Calculations on a surface Rh atom (bonded to H and 9 Rh; level with the adsorbate-free surface's top heavy atom; one of 2 alike) beside reacted SiH(NMe2)3 (split into C6H18N3Si (on Rh) and H (on Rh)) on bare Rh(111) (coverage 1.01 per nm²) with r²SCAN on r²SCAN+rVV10 geometries (remark: other products may be lower) yield a Bader atomic charge q(Rh) in the electronic ground state of 0.00 e and a Q_Bader of Rh (final state, incl. core-hole charge) of -0.12 e.